DFT results

[r²SCAN+rVV10] tetragonal RbLiZnS2 (I-4m2): formation energy from the elements = -1.3 eV/atom
[r²SCANh] monoclinic Sr2PaN3 (C2/m): formation energy from the elements = -1.5 eV/atom
[r2SCAN] cubic Sc2Zr6C7 (Fm-3m): formation energy from the elements = -0.8 eV/atom
[r²SCAN+D4] monoclinic AsPSe3 (P2_1/c): formation energy from the elements = -0.1 eV/atom
[r²SCAN+rVV10] monoclinic LiCuSc2Se4 (Pm): formation energy from the elements = -1.5 eV/atom
[r2SCAN] Ba2YOsO6 (Fm-3m): formation energy from the elements = -2.8 eV/atom
[r²SCAN0] monoclinic AgBiF4 (Cm), without spin polarization: formation energy from the elements = -2.2 eV/atom
[r²SCAN+U] Ca10CoCr9O38(O2) (C2): formation energy from the elements = -2.3 eV/atom
[r²SCAN+rVV10] monoclinic Sr5Bi2Te2 (P2_1/c): formation energy from the elements = -1.5 eV/atom
[vdW-DF-cx] trigonal Cu2TiTe4 (P-3m1): formation energy from the elements = -0.3 eV/atom
[HSE06] Ag2Cd2P3S9 (C2): formation energy from the elements = -0.4 eV/atom
[r2SCAN] monoclinic Li2Cu2SiTe3Se (Cm): formation energy from the elements = -0.4 eV/atom
[r2SCAN] orthorhombic YPb2Sn (Cmcm): formation energy from the elements = -0.4 eV/atom
[r²SCAN+rVV10] Li2NdCuOTeS (Pmmn): formation energy from the elements = -1.8 eV/atom
[r²SCAN+U+rVV10] Ag14Co16Mn4TeO42 (P3): formation energy from the elements = -1.0 eV/atom
[PBEsol] rhombohedral LaYO2 (R-3m): formation energy from the elements = -2.9 eV/atom
[r2SCAN] monoclinic ordered RuGe0.5Si0.5 (P2_1): formation energy from the elements = -0.5 eV/atom
[PBEsol] hexagonal VW3C4 (P6_3mc): formation energy from the elements = -0.2 eV/atom
[r²SCAN+rVV10] tetragonal W8SnBi (I4mm): formation energy from the elements = 0.1 eV/atom
[r2SCAN] LaRu2SiN (Cmcm): formation energy from the elements = -0.8 eV/atom
[r²SCAN+U] monoclinic Y7Cu16TaO32 (C2): formation energy from the elements = -1.9 eV/atom
[r²SCAN+rVV10] orthorhombic RbZr2SeS3 (Cmcm): formation energy from the elements = -1.7 eV/atom
[r2SCAN] hexagonal Ni2GaSi (P-6m2): formation energy from the elements = -0.3 eV/atom
[r2SCAN] rhombohedral YTi30C31 (R-3): formation energy from the elements = -0.9 eV/atom